DFT results

According to DFT (r2SCAN), RbMgTlF4 (No. 107) has a cell volume per atom of 16.3 A^3/atom.
According to hybrid DFT (HSE06), Au3AgZn4 (R-3m) (at 20 GPa) has a cell volume per atom of 14.0 A^3/atom.
At the DFT (PBEsol) level, SrAg2Al3 (P6/mmm) shows a lowest zone-centre optic mode frequency (negative when imaginary) of 97.55 cm^-1.
At the DFT-LDA level, Mg4NiZn3 (No. 123) shows a density of states N(E) averaged over approximately EF ± 0.2 eV of 0.351 states/eV per atom.
According to PET-OMat-S (machine-learned potential), Ta2Nb2CN (No. 156) (remark: without LO-TO splitting) has a highest-frequency Γ mode without LO–TO splitting of 619 cm^-1.
At the DFT (PBEsol) level, MgZnSe2 (P-4m2) shows a lowest zone-centre optic mode frequency (negative when imaginary) of 70.06 cm^-1, a direction-averaged lattice contribution to the thermal conductivity at 300 K of 12.49 W/(m·K), a κL perpendicular to c at 300 K of 13.27 W/(m·K), a lattice thermal conductivity parallel to c (300 K) of 10.94 W/(m·K) and an isotropic average of the lattice thermal conductivity tensor at 300 K in the absence of isotopic disorder of 13.10 W/(m·K).
According to MACE-MPA-0 (machine-learned potential), Hf3Ru2Pd (No. 123) has a lowest zone-centre optic mode frequency (negative when imaginary) of 54.93 cm^-1.
According to DFT (PBEsol), HfPd2 (P6/mmm) has a density of states N(E) averaged over approximately EF ± 0.2 eV of 0.806 states/eV per atom and a Fermi velocity averaged over the Fermi surface of 5.253 10⁵ m/s.
At the hybrid DFT (HSE06) level, LaHfGe (Fmmm) shows a calculated bandgap energy of 0.00 eV.
According to SevenNet-l3i5 (machine-learned potential), In3GaSb2 (No. 164) has a heat of formation of 0.01 eV/atom.
At the DFT (PBEsol) level, MgCd2ZnTe4 (No. 111) shows a C13 of 35.43 GPa, a C33 of 52.92 GPa, a C44 of 21.03 GPa, a Poisson's ratio (Voigt–Reuss–Hill average) of 0.339, a longitudinal sound speed in the polycrystalline material of 3.419 km/s and a transverse wave speed cT in a polycrystalline solid of 1.689 km/s.
According to PBEsol+D3(BJ), InSnAs (No. 216) (remark: doubtful; without LO-TO splitting) has a highest-frequency Γ mode without LO–TO splitting of 103 cm^-1.